Calculated properties

With r²SCAN-L, we obtain for zinc-blende BeSe in F-43m (+3% biaxial strain in the (001) plane) a ΔE vs. the undeformed cell of 12.66 meV/atom and a half-trace of the in-plane stress tensor (compression negative) of 3.808 GPa. Calculations on GaZn₂PN₄ in I4̄ (+1% biaxial strain parallel to (001)) with r2SCAN meta-GGA yield a ΔE vs. the undeformed cell of 1.666 meV/atom and a half-trace of the in-plane stress tensor (compression negative) of 2.495 GPa. With r2SCAN meta-GGA, we obtain for HfS in I4₁md (-3% equibiaxial strain in (001), other strain components zero) a ΔE vs. the undeformed cell of 41.29 meV/atom and a half-trace of the in-plane stress tensor (compression negative) of -13.84 GPa. Calculations on γ-P3N5 in Imm2 (-3% uniaxial strain along [100], other dimensions held) with PET-MAD-S 1.6 (machine-learned potential) yield a ΔE vs. the undeformed cell of 23.50 meV/atom and an applied uniaxial stress (σ > 0 for tension) of -27.78 GPa. With r2SCAN meta-GGA, we obtain for Cd4Zn3S5Te2 in R3m (+1% biaxial strain in the (0001) plane) a ΔE vs. the undeformed cell of 1.499 meV/atom and a half-trace of the in-plane stress tensor (compression negative) of 0.934 GPa. With DFT (PBEsol), we obtain for W₂BiCuO₈ in P1 (+1% equibiaxial strain in (001), other strain components zero) a ΔE vs. the undeformed cell of 2.144 meV/atom and a half-trace of the in-plane stress tensor (compression negative) of 2.544 GPa. With r2SCAN meta-GGA, we obtain for hexagonal LiO (+1% biaxial strain parallel to (112̄0)) a ΔE vs. the undeformed cell of 0.894 meV/atom and a half-trace of the in-plane stress tensor (compression negative) of 1.768 GPa. Calculations on Al₅PBi₂Sb₂ in R3m (+1.6% biaxial strain parallel to (0001)) with PET-OMat-S (machine-learned potential) yield a ΔE vs. the undeformed cell of 4.887 meV/atom and a half-trace of the in-plane stress tensor (compression negative) of 1.597 GPa. With PET-OMat-S (machine-learned potential), we obtain for Al2PAs in R-3m (+1.6% biaxial strain in the (0001) plane) a ΔE vs. the undeformed cell of 4.383 meV/atom and a half-trace of the in-plane stress tensor (compression negative) of 2.515 GPa. With GFN1-xTB (tight binding), we obtain for Ga₂In₂As₃Sb in P3m1 (uniaxial strain ∥ [11̄00]: +1.6%, transverse dimensions constant) a ΔE vs. the undeformed cell of 1.436 meV/atom and an applied uniaxial stress (σ > 0 for tension) of 1.124 GPa. Calculations on Rh₂Ta in Cmmm (-1.6% biaxial strain parallel to (001)) with PET-OMAD-S (machine-learned potential) yield a ΔE vs. the undeformed cell of 9.425 meV/atom and a half-trace of the in-plane stress tensor (compression negative) of -6.719 GPa. With DFT (PBEsol), we obtain for MgTe in F-43m (+2% uniaxial strain along [001]) a ΔE vs. the undeformed cell of 0.841 meV/atom and an applied uniaxial stress (σ > 0 for tension) of 0.424 GPa. With r2SCAN meta-GGA, we obtain for ScYO₄ in Cm (-1% biaxial strain parallel to (010)) a ΔE vs. the undeformed cell of 1.592 meV/atom and a half-trace of the in-plane stress tensor (compression negative) of -2.151 GPa. With PET-OMat-S (machine-learned potential), we obtain for zinc-blende BeS in F-43m (-0.5% biaxial strain in the (111) plane) a ΔE vs. the undeformed cell of 0.505 meV/atom and a half-trace of the in-plane stress tensor (compression negative) of -1.132 GPa. With DFT-LDA, we obtain for GaK₄Br₅ in I4 (+2% biaxial strain parallel to (001)) a ΔE vs. the undeformed cell of 3.354 meV/atom and a half-trace of the in-plane stress tensor (compression negative) of 1.003 GPa. With DFT-LDA, we obtain for Ga2AsSb in Cm (+3% uniaxial strain along [100]) a ΔE vs. the undeformed cell of 7.575 meV/atom and an applied uniaxial stress (σ > 0 for tension) of 3.243 GPa. With SevenNet-l3i5 (machine-learned potential), we obtain for Al₄NAs₃ in Amm2 (+1.5% biaxial strain parallel to (001)) a ΔE vs. the undeformed cell of 1.937 meV/atom and a half-trace of the in-plane stress tensor (compression negative) of 1.050 GPa. Calculations on SrAsH in P2₁/m (+0.8% biaxial strain parallel to (010)) with r2SCAN meta-GGA yield a ΔE vs. the undeformed cell of 0.606 meV/atom and a half-trace of the in-plane stress tensor (compression negative) of 0.538 GPa. Calculations on WO3 in P4/nmm (+1.5% shear strain between [001] and [110]) with PET-OMat-S (machine-learned potential) yield a ΔE vs. the undeformed cell of 0.935 meV/atom and a stress in shear of 1.045 GPa. With r2SCAN meta-GGA, we obtain for Cd4S3Se in I4/mmm (-1% uniaxial strain along [100]) a ΔE vs. the undeformed cell of 0.696 meV/atom and an applied uniaxial stress (σ > 0 for tension) of -1.081 GPa. Calculations on SrBi2O4 in R-3m (+4.5% uniaxial strain along [11-20], other dimensions held) with rVV10 yield a ΔE vs. the undeformed cell of 13.72 meV/atom and an applied uniaxial stress (σ > 0 for tension) of 4.732 GPa. With PET-OMAD-S (machine-learned potential), we obtain for AlSiCN in P3m1 (uniaxial strain ∥ [112̄0]: -2.4%, transverse dimensions constant) a ΔE vs. the undeformed cell of 8.258 meV/atom and an applied uniaxial stress (σ > 0 for tension) of -10.59 GPa. With DFT (PBEsol), we obtain for HgMgS₂ in P3m1 (uniaxial strain ∥ [11̄00]: +2.25%, transverse dimensions constant) a ΔE vs. the undeformed cell of 3.099 meV/atom and an applied uniaxial stress (σ > 0 for tension) of 1.833 GPa. With r²SCAN+D4, we obtain for wurtzite ZnO in P6₃mc (-2.25% biaxial strain parallel to (101̄0)) a ΔE vs. the undeformed cell of 6.751 meV/atom and a half-trace of the in-plane stress tensor (compression negative) of -4.040 GPa. With BEEF-vdW, we obtain for AlInSc₂N₄ in C2/m (-0.8% uniaxial deformation along [100]) a ΔE vs. the undeformed cell of 0.808 meV/atom and an applied uniaxial stress (σ > 0 for tension) of -2.736 GPa. Calculations on tetragonal TiPbO₃ (+0.75% uniaxial deformation along [110]) with r2SCAN meta-GGA yield a ΔE vs. the undeformed cell of 0.447 meV/atom and an applied uniaxial stress (σ > 0 for tension) of 1.072 GPa. Calculations on rhombohedral BaBiO3 in R-3 (+2.25% biaxial strain in the (11-20) plane, other dimensions held) with DFT-LDA (remark: doubtful: the cells may differ in a second way, such as a distortion that only some of them made, so their differences needn't come from the stated change) yield a ΔE vs. the undeformed cell of 8.815 meV/atom. With DFT (PBEsol), we obtain for Ca₃AlGa₂Si₂NbO₁₄ in C2 (uniaxial strain ∥ [100]: +1%, transverse dimensions constant) a ΔE vs. the undeformed cell of 0.566 meV/atom and an applied uniaxial stress (σ > 0 for tension) of 1.496 GPa. Calculations on Cu₂PdCoN in P4/mmm (-3% biaxial strain parallel to (001)) with PET-OMat-S (machine-learned potential) yield a ΔE vs. the undeformed cell of 18.31 meV/atom and a half-trace of the in-plane stress tensor (compression negative) of -9.017 GPa. With r²SCAN+rVV10, we obtain for CoCs₂S₂F in P3̄m1 (+1.5% uniaxial deformation along [0001]) a ΔE vs. the undeformed cell of 1.434 meV/atom and an applied uniaxial stress (σ > 0 for tension) of 1.430 GPa. Calculations on CdZnHg2STe3 in Amm2 (-2.4% biaxial strain in the (001) plane, other dimensions held) with DFT (PBEsol) yield a ΔE vs. the undeformed cell of 11.75 meV/atom and a half-trace of the in-plane stress tensor (compression negative) of -2.736 GPa. With r²SCAN+D3(BJ), we obtain for ceria (CeO₂) (sheared by +3% between the [001] and [110] axes) a ΔE vs. the undeformed cell of 2.150 meV/atom and a stress in shear of 1.731 GPa.